{"compound": "YZr4N4", "space_group": "#87", "method": "PBEsol", "lowest optical phonon at the zone centre (negative if imaginary) [cm⁻¹]": 173.6}
{"compound": "HgZn2SSe2", "space_group": "#119", "method": "PBEsol", "lowest optical phonon at the zone centre (negative if imaginary) [cm⁻¹]": 29.49}
{"compound": "Sc3RhCu2", "space_group": "#164", "method": "PBEsol", "lowest optical phonon at the zone centre (negative if imaginary) [cm⁻¹]": 70.66}
{"compound": "Y3NbRu4", "space_group": "#123", "method": "PBEsol", "lowest optical phonon at the zone centre (negative if imaginary) [cm⁻¹]": 55.71}
{"compound": "CaTcF6", "space_group": "#225", "method": "PBEsol", "lowest optical phonon at the zone centre (negative if imaginary) [cm⁻¹]": 26.20}
{"compound": "Ca3Pd4Sn2", "space_group": "#12", "method": "PBEsol", "lowest optical phonon at the zone centre (negative if imaginary) [cm⁻¹]": 59.71}
{"compound": "RhNi4", "space_group": "#139", "method": "MACE-MPA-0 (machine-learned potential)", "lowest optical phonon at the zone centre (negative if imaginary) [cm⁻¹]": 108.5}
{"compound": "ScFeAl2", "space_group": "P4/mmm", "method": "PBEsol", "remark": "doubtful: it relaxed to a cell whose proportions differ from the given one's by over 8%", "lowest optical phonon at the zone centre (negative if imaginary) [cm⁻¹]": 181.2}
{"compound": "MgNi5P2", "space_group": "Immm", "method": "SevenNet-0 (machine-learned potential)", "lowest optical phonon at the zone centre (negative if imaginary) [cm⁻¹]": 66.60}
{"compound": "Sc3CF3", "space_group": "R-3", "method": "rVV10", "lowest optical phonon at the zone centre (negative if imaginary) [cm⁻¹]": 128.0}
{"compound": "NbPtPd4", "space_group": "#65", "method": "PBEsol", "lowest optical phonon at the zone centre (negative if imaginary) [cm⁻¹]": 105.7}
{"compound": "RbPdF6", "space_group": "#166", "method": "PBEsol", "lowest optical phonon at the zone centre (negative if imaginary) [cm⁻¹]": -29.45}
{"compound": "AgIn2AsSe2", "space_group": "#119", "method": "GAM", "lowest optical phonon at the zone centre (negative if imaginary) [cm⁻¹]": 39.10}
{"compound": "KAgF6", "space_group": "#166", "method": "PBEsol", "lowest optical phonon at the zone centre (negative if imaginary) [cm⁻¹]": -46.97, "mean electronic relative permittivity": 2.925, "long-wavelength refractive index (mean over directions)": 1.710}
{"compound": "Ni5O8", "space_group": "C2/m", "method": "PBEsol", "remark": "not the ground state; doubtful", "lowest optical phonon at the zone centre (negative if imaginary) [cm⁻¹]": 175.1}
{"compound": "La2FeCoCGe2", "space_group": "#8", "method": "PBEsol", "lowest optical phonon at the zone centre (negative if imaginary) [cm⁻¹]": 95.63}
{"compound": "Y3RhPd2In2Sn", "space_group": "Amm2", "method": "PET-OMat-S (machine-learned potential)", "lowest optical phonon at the zone centre (negative if imaginary) [cm⁻¹]": 79.27}
{"compound": "SrYAgSe3", "space_group": "P21/m", "method": "PBEsol", "lowest optical phonon at the zone centre (negative if imaginary) [cm⁻¹]": 46.78}
{"compound": "MnTiVS4", "space_group": "Cm", "method": "PET-OMat-S (machine-learned potential)", "lowest optical phonon at the zone centre (negative if imaginary) [cm⁻¹]": 112.1}
{"compound": "Sc2HfIn", "space_group": "#123", "method": "PET-OMat-S (machine-learned potential)", "lowest optical phonon at the zone centre (negative if imaginary) [cm⁻¹]": 91.78}
{"compound": "CaMgGa3", "space_group": "#119", "method": "PBEsol", "lowest optical phonon at the zone centre (negative if imaginary) [cm⁻¹]": 89.20}
{"compound": "SrAgVTe3", "space_group": "P21/m", "method": "MACE-MPA-0 (machine-learned potential)", "lowest optical phonon at the zone centre (negative if imaginary) [cm⁻¹]": 34.19}
{"compound": "Co3Ni8", "space_group": "C2/m", "method": "PET-OMat-S (machine-learned potential)", "lowest optical phonon at the zone centre (negative if imaginary) [cm⁻¹]": 113.0}
{"compound": "MgIrRhAl", "space_group": "#216", "method": "PBEsol", "lowest optical phonon at the zone centre (negative if imaginary) [cm⁻¹]": 175.8}